First-principles data

[r²SCAN] a-Ga-Zn-O (cation ratio Ga:Zn = 1:1), O atom (neighbours Ga at 1.81 Å (which has 4 O), Ga at 1.82 Å (4 O), Zn at 2.10 Å (4 O); 2.58 Å from the defect) at interstitial H (charge -1; as H on metal; nearest metals Zn at 1.7 Å, Zn at 1.7 Å, Ga at 3.1 Å, Ga at 3.2 Å and Ga at 3.4 Å) (remark: such values missed their lab check; a learned potential made the glass; usually not the lowest form at this charge): ¹⁷O C_Q = 5.65 MHz, quadrupolar asymmetry parameter η_Q = 0.19
[LDA] layered hexagonal (held flat) AlN with Zn on 16.7% of the cation sites and Zr on 16.7% of the cation sites, clamped to the wurtzite phase's (0001) plane at 0% biaxial strain, one quasi-random Al32Zn8Zr8N48 cell (remark: the same calculation in HSE06 missed its lab check): theoretical bandgap (counting any defect levels) = 0.6 eV